r²SCAN predicts that Na₂O₆TeTi (R3) has a net spin moment of 0.00 Bohr magnetons per atom.
r2SCAN+U predicts that MnRe2O8 (P-3m1) has an enthalpy of formation of -1.96 eV per atom.
HSE06 predicts that magnesium silicon nitride (R3̄m) has a volume per atom of 8.3 Å3/atom.
r2SCAN+rVV10 gives Ba(OH)F·2H₂O (P4/nmm) a D_calc of 3.36 g/cc, an energy relative to competing phases of 4 meV atom⁻¹ and an E_coh of 4.12 eV per atom.
r2SCAN+U predicts that MoO₃W (R3c) has a net spin moment of 0.00 Bohr magnetons per atom.
r²SCAN predicts that NiO₅SbTl₂ (P1) has a D_calc of 7.81 g/cc, an energy relative to competing phases of 55 meV atom⁻¹ and an E_coh of 3.99 eV per atom.
r²SCAN gives PScZr (P3̄m1) a B0 of 82 GPa.
r²SCAN gives EuGa2 (Cmmm) a largest atomic magnetic moment of 6.83 μB, a net magnetization of 1.23 T, an unsigned degree of spin polarisation at EF of 80 % and an energy by which FM order is favored over the best competing order of 17 meV per magnetic atom.
LDA against the same mixture predicts that Cl₁₁Cs₂Li₅Zn₂ (R3) (compare: mixture) has an E(compound) − E(competing-phase mixture) in DFT-LDA of 48 meV atom⁻¹.
r²SCAN predicts that Cs₃LiSi₅ (P4mm) has a D_calc of 2.54 g/cc and an E_coh of 3.04 eV per atom.
DD-r2SCANH with spin-orbit coupling gives Rb2RaSiS4 (I-42m) a difference between the lowest direct and fundamental band gaps (E_dir − Eg) in DD-r2SCANH of 0.12 eV.
r2SCAN+U gives Cr₃Na₃O₁₀Ti₂ (Cm) a volume per atom of 11.6 Å3/atom.